First-principles data

crystal & symmetry & system & functional & remark & result \\
\hline
product complex (PC) for ReF$_6$ + N$_2$H$_4$ → Re(NH$_2$NH)F$_5$ + HF (protolysis, gas phase) & - & 2S+1 = 2 & ωB97X-D3(BJ) & spin-contaminated & distance between the H and F atoms that become bonded in the reaction 0.95 angstrom; Mayer bond order of the H–F bond formed in the reaction 0.90 \\
(NH$_2$ + H)/AlN(10$\bar{1}$0) at full coverage (one NH$_2$ atop each surface Al, one H atop each surface N) & - & band of the rock of CH3 bonded to C (mixed with the rock of CH3 bonded to N; the higher in wavenumber of 2 such; 2 modes per cell) at the reacting site after the step N-H* + Hf(NEtMe)4 → N-Hf(NEtMe)3* + HNEtMe, lateral cell size 0.9 nm² & PBEsol & not checked against measurements; the product may have lower forms; rough, from few k-points & absolute IR intensity A per cell (E ∥ surface, both directions summed) 75 km/mol \\
pristine Ta(110) & - & Cl atom (in Cl2Ti; bonded to Ti, and to 2 Ta of the surface; one of 2 alike) of the adsorbed product of the step TiCl3* → TiCl2* + Cl* (earlier: TiCl4 dissociates at its bond to Cl), adsorbed at an areal density of 0.81/nm² & r²SCAN ΔSCF on r²SCAN+rVV10 geometries & its lab check passed, but had no case like this; may be in another magnetic state; the product may have lower forms & BE(Cl 2p3/2) relative to the Fermi edge with single-line experimental calibration 199.69 eV \\
Si-site vacancy in the interface region of SiO$_2$ on a 4H-SiC(1$\bar{1}$00) substrate & - & 3.8 Å inside the 4H-SiC as measured from interface 2, site with 4 bonds to C & HSE06 & one site in one model; the defect moves or rebonds away from this site; this method missed its lab check & vertical (+2 → +1) level relative to the valence band maximum of 4H-SiC 1.59 eV; E(q = +1, geometry of q = +2) − E(q = +1, relaxed geometry) 0.38 eV; vertical (+1 → +2) level relative to the valence band maximum of 4H-SiC 0.82 eV; E(q = +2, geometry of q = +1) − E(q = +2, relaxed geometry) 0.39 eV; mass-weighted distortion ΔQ (+2/+1) 0.8 amu^½ Å \\
4H-carborundum & - & substitutional magnesium on the silicon site paired with substitutional beryllium on the silicon site (MgSi–BeSi), 4H polytype, charge 0, spin 1, on the hexagonal site of Si and the hexagonal site of Si, about C1 symmetry, nucleus: Si with 4 C at 1.84 to 1.90 Å, 1.87 Å from the atom with the most spin & HSE06 & may be spin-contaminated & Voronoi spin population of the atom 0.003 electrons; integrated s spin density inside the atomic PAW sphere -0.004 electrons; local p-channel spin population (PAW-sphere projection) -0.003 electrons; N$_d$↑ − N$_d$↓ in the atom's PAW sphere 0.010 electrons \\
Al & Fm-3m & kink in the step along [011] on the (100) surface, unreconstructed, from the vicinal (11 -2 1) surface with kinks 8.5 Å apart and terraces 10.4 Å wide & LDA on rescaled PBEsol geometries & the same calculation in r2SCAN+rVV10 missed its lab check; not converged with the slab's thickness or the k-mesh & kink energy 122 meV; average distance between independent, thermally generated kinks as estimated at 25 °C 17 nm; average distance between independent, thermally generated kinks as estimated at 200 °C 3.1 nm; average distance between independent, thermally generated kinks as estimated at 400 °C 1.4 nm \\
amorphous indium zinc oxide with an atomic In:Zn ratio of 1:5 & - & O atom (bonded to 4 Zn at 1.94 to 2.00 Å) (the highest in coupling of 3 such), quenched, defect-free, sample ID 3 & r2SCAN & such values missed their lab check; a learned potential made the glass & nuclear quadrupole coupling constant C_Q of ¹⁷O 2.87 MHz; EFG asymmetry parameter η 0.47 \\
α-cristobalite SiO2(101) with 4.9 single silanols per nm² & - & band of the bend of CH bonded to two C and Ru (mixed with the C-C stretch of CH bonded to two C and Ru; the highest in wavenumber of 6 such; 2 modes per cell) at the reacting site before the step O-Ru(C5H5)(CO)2* + H2O → O-Ru(OH)(CO)2* + CpH (earlier: RuCpEt(CO)2 binds at O-H and loses Et as C2H6), 1.6 nm² cell & r²SCAN+rVV10 & not checked against measurements & infrared intensity per cell for polarization perpendicular to the surface 6.1 km/mol \\